Calculated properties

We ran r²SCAN+rVV10 on a surface Al atom (bonded to F and 3 N; 1.7 Å below the adsorbate-free surface's top heavy atom; one of 2 alike) beside intact adsorbed MoO2Cl2 on (0001)-oriented AlN with three-quarters of a monolayer of fluorine atoms, referenced to the topmost aluminum layer (adsorption density 1.00 nm⁻²) (remark: the slab has an unscreened polarization field; a bond of the surface opens) and found that its Al–F bond length is 1.65 angstrom, its d_min(Al–N) is 1.90 angstrom and its longest Al-N bond distance is 1.91 angstrom.